Formula; Theory; Mean atomic volume [A^3/atom]
alpha-RbCrCl3; DFT-PBE; 27.3